First-principles data

PET-OMat-S (machine-learned potential) predicts that HfAg [P4/nmm] has a V/N of 19.6 Å³ per atom.
r2SCAN+SOC gives a (10-10)-oriented surface of Li3YAs2 [P-3m1] (10.9 Å film) a theoretical E_g^dir of 0.701 eV.
mBEEF predicts that SrCaS4 [P4/nbm] has a V/N of 23.2 Å³ per atom.
DFT-r2SCAN gives BaPtSi3 [I4mm] a mean density of states in a window of roughly ±0.2 eV centred on E_F of 0.328 states/eV per atom.
DFT-PBEsol gives Ba replacing Gd (Ba_Gd) in zircon GdVO4 (1 in 6) an energy of substitution of 4.98 eV.
MS0 gives a neutral vacant Ti site (Va_Ti) in TiSi2NbC4 [P3m1] (32-atom cell) a mean density of states in a window of roughly ±0.4 eV centred on E_F of 0.320 states/eV per atom.
vdW-DF-cx predicts that a (11-20)-oriented surface of ZrTi2VN4 [R-3m] (7.5 Å film) has a WF of 2.81 eV.
vdW-DF3-opt1 gives the (110) surface of Hf2Zr2TiN5 [I4mm] (9.0 Å film) (remark: doubtful: it includes the strain energy of another functional's geometry) a surface energy γ of 1.76 J/m².
DFT-HSE06 predicts that a (10-10)-oriented surface of RhZn2Al6 [P-62m] (12.3 Å film) has a mean density of states in a window of roughly ±0.2 eV centred on E_F of 0.279 states/eV per atom.
DFT-PBEsol gives a neutral Al-on-Y antisite defect (Al_Y) (next to 1 Al and 7 Zn) in Y6Zn5Al [Cmmm] (36-atom cell, from the pure elements) a formation energy E_f of 0.59 eV.
vdW-DF3-opt2 gives TlCuHfS3 [Cmcm] a theoretical energy band gap of 0.84 eV.
rVV10 predicts that a (0001)-oriented surface of CoAl3 [P6_3/mmc] (11.2 Å film) has a WF of 3.84 eV.
PET-MAD-S 1.6 (machine-learned potential) gives ScTi4Rh5 [P4/mmm] a V/N of 15.2 Å³ per atom.
DFT-r2SCAN gives Nb4MnRuIr6 [C2/m] a mean density of states in a window of roughly ±0.4 eV centred on E_F of 0.552 states/eV per atom, a spin polarization around the Fermi energy of -18.76 %, a maximum spin magnetic moment on a single atom of 3.272 Bohr magnetons and an enthalpy of mixing ΔH_mix from the Cmmm end members Nb2RuIr3 and Nb2MnIr3 of 1.118 meV per atom.
DFT-HSE06 predicts that a neutral Zr-on-Ti antisite defect (Zr_Ti) in HfZrTi2N4 [R-3m] (32-atom cell, from the pure elements) (remark: doubtful: it includes the strain energy of another functional's geometry) has a formation energy E_f of -0.01 eV.
r2SCAN+D3(BJ)-ATM gives In replacing Al (In_Al) (next to 12 Ti) in Ti8Al3 [C2/m] (1 in 9) an energy of substitution of 0.32 eV.
r2SCAN+SOC gives W substituting for Nb in A15 Nb3Pt [Pm-3n] (1 in 24) a mean density of states in a window of roughly ±0.4 eV centred on E_F of 1.026 states/eV per atom.
DFT-HSE06 predicts that Ni replacing Co (Ni_Co) in K2AuCoO4 [Pm] (1 in 4) has a cell length a of 5.705 Å, a cell parameter along the b axis of 4.444 Å, a c of 11.85 Å, an average distance from the dopant site to its 4 nearest neighbors of 1.815 Å and a relative variation of the volume per atom of -0.101 %.
optB88-vdW gives a neutral vacant Ba site (Va_Ba) in BaSO4 [Pnma] (48-atom cell) a net μ_spin per cell of 2 Bohr magnetons and a maximum spin magnetic moment on a single atom of 0.177 Bohr magnetons.
DFT-PBEsol gives MgCdZn2Te4 [P3m1] a lowest ω_opt(Γ) (< 0 if imaginary) of 24.47 cm⁻¹.
r2SCAN+D3(BJ) predicts that a neutral vacant Rh site (Va_Rh) in MgRh2PtB [P4/mmm] (30-atom cell, from the pure elements) has a formation energy E_f of 0.99 eV.
optB88-vdW predicts that a neutral vacant Ta site (Va_Ta) (site 2 of 2) in Ta2NbWS8 [Pmm2] (24-atom cell) has a mean density of states in a window of roughly ±0.4 eV centred on E_F of 0.523 states/eV per atom.
DFT-PBEsol predicts that a neutral In vacancy in Li2InAlSe4 [I-42m] (40-atom cell) has a net μ_spin per cell of 1 Bohr magnetons and a maximum spin magnetic moment on a single atom of 0.251 Bohr magnetons.
MVS predicts that Zn replacing In (Zn_In) in InBiO4 [P2/c] (1 in 4) has a theoretical largest energy gap near the Fermi level of 0.329 eV and a theoretical energy separation between the highest filled and lowest empty states of 0.196 eV.